Computed values

Crystal & Space group & System & Method & Result \\
\hline
GaAsSSe$_3$ & P1, No. 1 & - & r²SCAN & lowest optical phonon at the zone centre (negative if imaginary) 51.37 cm⁻¹; mean electronic relative permittivity 6.606; long-wavelength refractive index (mean over directions) 2.570 \\
Mn5SbAs4 & Immm & - & r²SCAN & lowest optical phonon at the zone centre (negative if imaginary) 53.84 cm⁻¹ \\
Rb3CrO3F3 & R3 & - & r²SCAN & lowest optical phonon at the zone centre (negative if imaginary) 58.30 cm⁻¹ \\
TiZr$_2$N & Immm, No. 71 & - & PBEsol & lowest optical phonon at the zone centre (negative if imaginary) 170.0 cm⁻¹ \\
Pt$_2$Ni$_2$CuRu$_3$ & Fmmm, No. 69 & - & PET-MAD-S 1.6 (machine-learned potential) & lowest optical phonon at the zone centre (negative if imaginary) 18.94 cm⁻¹ \\
Ag$_2$GeSeTe & P2$_1$/m, No. 11 & - & SevenNet-0 (machine-learned potential) & lowest optical phonon at the zone centre (negative if imaginary) 24.39 cm⁻¹ \\
La$_2$NiZnC & P4/mmm, No. 123 & - & PET-OMat-S (machine-learned potential) & lowest optical phonon at the zone centre (negative if imaginary) 58.15 cm⁻¹ \\
Ti2RuSi2 & Immm & +1.6% biaxial strain in the (001) plane & r²SCAN & lowest optical phonon at the zone centre (negative if imaginary) 148.4 cm⁻¹ \\